[r2SCAN+rVV10] free-standing (001) slab of antipolar orthorhombic (Pbca) Hf0.5Zr0.5O2 with 6 cation layers, indexed on a 10.0 × 5.2 × 5.1 Å cell, Hf and Zr in alternate planes, bare, doped with 2 N for O and 1 O vacancy per 53 Å² cell, dopants in the outermost cation layer (remark: this method missed its lab check; includes a lasting rearrangement of the host; the doped film is only metastable with the dopants in the middle; includes a lasting rearrangement of the host with the dopants in the middle; includes a rearrangement of a face with the dopants in the middle): segregation energy from the film's middle (negative if favorable) = -0.514 eV per N
[PBEsol on r2SCAN+rVV10 geometries] freestanding 6-cation-layer (100) slab cleaved from bulk C2/m β-Ga2O3, indexed on a 12.2 × 3.0 × 5.8 Å cell, 2×1 cell, bare, doped with 2 N for O and 1 O vacancy per 35 Å² cell, dopants in the second cation layer (remark: the same calculation in r2SCAN+rVV10 missed its lab check): segregation energy from the film's middle (negative if favorable) = 0.310 eV per N
[r2SCAN+rVV10] isolated (0001)-oriented La2O3 film with 6 cation layers, taken from the hexagonal P-3m1 structure, indexed on a 3.9 × 3.9 × 6.1 Å cell, 2×2 cell, bare, doped with 2 N for O and 1 O vacancy per 53 Å² cell, dopants in the outermost cation layer (remark: this method missed its lab check): segregation energy from the film's middle (negative if favorable) = -0.242 eV per N
[LDA on r2SCAN+rVV10 geometries] free-standing (-111) slab of monoclinic (P21/c) HfO2 with 6 cation layers, bare, doped with 2 N for O and 1 O vacancy per 44 Å² cell, dopants in the second cation layer (remark: the same calculation in r2SCAN+rVV10 missed its lab check; includes a move of the O vacancy to the surface): segregation energy from the film's middle (negative if favorable) = -0.521 eV per N